NiSi2 (space group Fm-3m), Cl at a vacancy of Si near Si on Ni's site; r²SCAN (remark: the real crystal may never be dilute in its defects); Cl offset from the closest perfect-lattice Si site 0.74 Å